Simulation summary

Formula  System  Theory  Remark  Harmonic normal-mode frequency [cm^-1]  Harmonic wavenumber after deuteration (H → D) [cm^-1]
α-cristobalite SiO2(101) with 4.9 single silanols per nm²  band of the O-H stretch of weakly hydrogen-bonded OH bonded to Si (the higher in wavenumber of 2 such; one mode per cell) at the reacting site after the step Hf-O-H* + HfCl4 → Hf-O-HfCl3* + HCl (earlier: HfCl4 binds at O-H and loses Cl as HCl, then H2O replaces the grafted group's Cl with OH, releasing HCl (three times)), 1.6 nm² cell  r2SCAN+rVV10  such values missed their lab check in r2SCAN+rVV10; the product may have lower forms  3698  2693